First-principles data

* rutile-structured TiO2 with Ti-site co-substitution of 1 Er and 1 Ta per 8-f.u. supercell, energetically most favorable arrangement found, stress-free monoclinic cell (Cm): PBEsol (remark: not checked against measurements; 4f levels left out) calculated band gap 2.07 eV
* B3 aluminum arsenide, Ti_Al, q = +1, n_def = 1 × 10²⁰ cm⁻³, no scattering by free carriers: HSE06 (partly with r2SCAN force constants) + T-matrix and Boltzmann transport (remark: the same calculation in r2SCAN missed its lab check on dopants that give free carriers; the defect's scattering is probably a little low) mean phonon-defect scattering rate from the force-constant change alone (0.5 THz) 0.028 ns⁻¹, mean phonon-defect scattering rate from the force-constant change alone (1 THz) 0.51 ns⁻¹, mean phonon-defect scattering rate from the force-constant change alone (1.5 THz) 3.1 ns⁻¹, mean phonon-defect scattering rate from the force-constant change alone (2 THz) 12 ns⁻¹, mean phonon-defect scattering rate from the force-constant change alone (3 THz) 47 ns⁻¹, mean phonon-defect scattering rate from the force-constant change alone (4 THz) 44 ns⁻¹
* amorphous phase of In-Ga-Zn-O with 2:1:2 cation stoichiometry, In atom (neighbours O at 2.04, 2.12, 2.13, 2.20 and 2.31 Å; nearest metal Zn at 3.18 Å; 4.33 Å from the defect) at interstitial H (charge 0; as H on metal; nearest metals Zn at 1.7 Å, Zn at 2.0 Å, In at 3.1 Å, Ga at 3.1 Å and Zn at 3.3 Å): r2SCAN (remark: a learned potential made the glass; the structure isn't a minimum in HSE06; this method's Ga and In couplings were 30 to 70% too small in two measured radicals; the isotropic part lacks core polarization; this form is never the stable one in HSE06) isotropic ¹¹⁵In hyperfine coupling -63.9 MHz, principal ¹¹⁵In hyperfine value (smallest in size) -60.6 MHz, principal ¹¹⁵In hyperfine value (middle in size) -64.9 MHz, principal ¹¹⁵In hyperfine value (largest in size) -66.3 MHz
* acetic acid adsorbed on Si(100)-(2×1), with one H on each dimer atom, coverage 0.85 per nm², intact: RPA+rSE@PBEsol//r2SCAN+rVV10 (remark: not checked against measurements; at best metastable, as a reacted form is lower in r2SCAN+rVV10) adsorption energy (negative if bound) -0.38 eV
* bare m-ZrO2(-111) surface, Hf atom (bonded to 3 N and 5 C, and to 2 O of the surface) of intact adsorbed HfCp(NMe2)3, adsorption density 0.75 nm⁻²: PBEsol ΔSCF on r2SCAN+rVV10 geometries (remark: its lab check passed, but had no case like this; its calibration, in a metal, may not carry over; less sure for a transition metal in a compound) core-level Hf 4f7/2 binding energy (from the vacuum level of the adsorbate-free surface, calibrated to one measured line) 20.80 eV
* Co substituting for Si at the coincidence interface of Si-terminated CoSi2(111) with N-terminated WC-type TaN(0001), substituting for Si 2.1 Å from the interface plane, one antisite atom per 0.86 nm², matched at 7:12 surface cells, rotated by 10.9°, TaN strained by -2.2% and -2.2%: r2SCAN (remark: not checked against measurements; an idealized interface, with no sites tried inside the TaN; a lower structure may exist; the clean interface may be only metastable) segregation energy from a substitutional site in bulk CoSi2 (negative if bound) -0.38 eV
* a-Ta2O5 with a surface OH coverage of 4.7 per nm², tetrakis(dimethylamido)hafnium adsorbed on a full inhibitor layer of butylphosphonic acid (bound by BuPO3H2 + OH* → PC4H10O3* + H2O; 4.7 per nm²), less one molecule per cell,, 1.27 nm² supercell, gas pressure 10 Pa: transition-state theory on HSE06-D3(BJ)//r2SCAN+rVV10 (remark: not checked against measurements; one patch of a glass that a learned potential made; the reference layer relaxed to a lower form; the slab has a lower form; with estimated vibrations) log10 of the equilibrium fractional coverage by the intact molecule, ignoring reactions (250 °C) -7.6
* La-doped layered hexagonal AlN (25% of cation sites, layers held flat), fully relaxed, single Al36La12N48 SQS: r2SCAN+rVV10 (remark: not checked against measurements) energy relative to the wurtzite phase 319.5 meV per formula unit
* tungsten(VI) oxide (P21/c), Nb_W: r2SCAN unpaired electrons (charge +2) 1, unpaired electrons (charge +1) 0.0, unpaired electrons (charge -1) 0.0
* amorphous In-Ga-Zn oxide (In:Ga:Zn = 3:1:2), Ga atom (bonded to 4 O; 3.05 Å from the defect) at interstitial H (charge -1; as H on metal; nearest metals In at 1.7 Å, Ga at 1.9 Å, Zn at 2.9 Å, Ga at 3.0 Å and Ga at 3.2 Å): r2SCAN (remark: not checked against measurements; a learned potential made the glass; usually not the lowest form at this charge; without the cell's charged background, about 0.2 eV higher per unit of positive charge; with the core hole its sign may differ) initial-state Ga 1s binding-energy shift (relative to its element's mean in the defect-free film) -0.02 eV, initial-state Ga 1s binding-energy shift (relative to the same atom without the defect) -0.33 eV
* V_O near the SiO2/GaN interface on the polar faces of GaN, 5.9 Å from the N-face GaN (000-1) interface (interface 2) into the amorphous SiO2, bonded to 2 Si: HSE06 (remark: one site in one model; a metastable level; includes a wider rearrangement of the stack; not converged with the cell's size; this method missed its lab check; includes rebonding) mass-weighted displacement ΔQ between the charge states (+1/0) 26.6 amu^½ Å
* gas-phase dissociative attachment (e + AlH2(PH3) → PH3 + AlH2⁻): PBE0-D3(BJ)//ωB97X-D3(BJ) (remark: not checked against measurements) thermochemical threshold energy at 0 K -0.31 eV
* a-TiO2 with a surface OH coverage of 4.1 per nm², reaction [C5H7O2]* + HfCl4 → Cl* + [C5H7O2]HfCl3* at a full inhibitor layer of acetylacetone (enol) (bound by Hacac + OH* → C5H7O2* + H2O; 2.0 per nm²), 1.46 nm² supercell: rev-vdW-DF2//r2SCAN+rVV10 (remark: not checked against measurements; one patch of a glass that a learned potential made) reaction energy (from the separated reactants to the adsorbed products) -0.81 eV
* YNiGa (Pnma), r2SCAN structure, axes b < a < c: LAK + Boltzmann transport with a constant mean free path (remark: not checked against measurements) transverse orbital magnetoresistance Δρ/ρ (averaged over three axes, with field times mean free path at 100 T nm) 2.1 %, transverse orbital magnetoresistance Δρ/ρ (averaged over three axes, with field times mean free path at 1000 T nm) 46 %, longitudinal orbital magnetoresistance Δρ/ρ (averaged over three axes, with field times mean free path at 100 T nm) 1.3 %, longitudinal orbital magnetoresistance Δρ/ρ (averaged over three axes, with field times mean free path at 1000 T nm) 25 %
* tBuCOOH adsorbed on Ru(0001), with a full layer of H in fcc hollows, undissociated, 0.99 molecules/nm²: r2SCAN+rVV10 (remark: not checked against measurements) adsorption energy (negative if bound) -0.52 eV
* IrAl (Pm-3m), O at a vacancy trap on the Al sublattice, O coordination: 4 Al + 1 Ir, one Ir shifted from Ir site to Al site, includes vacancy creation, reference states: gaseous O2 for O, pure element for removed Al: r2SCAN+rVV10 on rescaled r2SCAN geometries (remark: not checked against measurements; the real crystal is probably full of vacancies, unlike this ideal one) solution energy (without zero-point energy) 1.90 eV, solution energy (with zero-point energy from r2SCAN) 1.91 eV
* reaction AlH3(N(CH3)3)* → AlH2(N(CH3)3)* + H* on Al-terminated θ-CuAl2(001) precovered with 2.2 dmap per nm², 1.83 nm² cell, dmap: 1-dimethylamino-2-propoxide: rev-vdW-DF2 (remark: this method missed its lab check on clean surfaces' barriers; the surface itself rearranges; the saddle has no imaginary mode on a rigid slab) activation barrier from the adsorbed reactant 0.58 eV
* the gas-phase reaction AlCl2(NEt2) → AlCl(NEt2) + Cl: r2SCAN-D4//PBE0-D3(BJ) (remark: not checked against measurements) bond dissociation enthalpy at 298 K 484.8 kJ/mol
* the reaction 5 Nb(CH3O)5(g) + 3 SiHCl3(g) → Nb5Si3(s) + 25 CO(g) + 69/2 H2(g) + 9 HCl(g): RPBE//rev-vdW-DF2 (remark: this method missed its lab check, putting depositions too far uphill) electronic reaction energy 50.11 eV, reaction free energy with each gas at 1 bar (200 °C) 3.05 eV, reaction free energy with each gas at 1 bar (300 °C) -4.82 eV, reaction free energy with each gas at 1 bar (400 °C) -12.72 eV
* polar orthorhombic (Pca21) Hf0.5Zr0.5O2 with La on 12.5% of the cation sites and compensating vacancies on 3.12% of the O sites, fully relaxed, one Hf14Zr14La4O62 special quasirandom structure (SQS), single-domain, x_1 along the long axis and x_3 along P, with P referenced to fluorite: HSE06 (remark: not checked against measurements; the polar phase is strongly distorted) piezoelectric constant e31 -1.48 C/m², piezoelectric constant e32 -1.47 C/m², piezoelectric constant e15 -0.08 C/m², piezoelectric constant e24 0.44 C/m²
* low-density non-crystalline InGaZnO4 (mass density 5.24 g/cm³), Zn atom (bonded to 4 O at 1.92 to 2.01 Å), quenched, defect-free, sample ID 3: LAK on r2SCAN geometries (remark: such values missed their lab check; a learned potential made the glass) quadrupole coupling C_Q of ⁶⁷Zn 38.9 MHz
* hydroxylated α-phase Al2O3(0001) with 15.3 bridging OH per nm², after adsorbing 4.4 HCl per nm², 1.37 nm² surface cell: HSE06//r2SCAN+rVV10 shift of the vacuum level from the unmodified surface (against the potential deep in the slab) 3.04 eV
* gaseous SiH(NMe2), name: (dimethylamido)hydridosilicon: PBE0-D3(BJ)//ωB97X-D3(BJ) (remark: not checked against measurements) vertical ionization energy 8.28 eV, adiabatic ionization energy 7.92 eV
* 4H-silicon carbide (P63mc), Cl_C-H_i complex, 4H polytype, charge -1, spin 1/2, on the hexagonal site of C, about C1 symmetry, nucleus: C with 4 Si at 1.88 to 1.91 Å, 4.4 Å from the atom with the most spin: HSE06 isotropic ¹³C hyperfine coupling a 23.1 MHz, axial ¹³C hyperfine coupling b (A∥ = a + 2b) 1.78 MHz, net spin on the atom (in its Voronoi cell) 0.018 electrons, net s spin on the atom (in its PAW sphere) 0.003 electrons, net p spin on the atom (in its PAW sphere) 0.009 electrons